HSE06 gives MgZnO2 (P3m1) (P3m1 ordering, 50% unlike pairs) (remark: doubtful: it includes the strain energy of another functional's geometry) an energy per atom referenced to the P3m1-ordered phase with 17% unlike pairs of -4.623 meV per atom.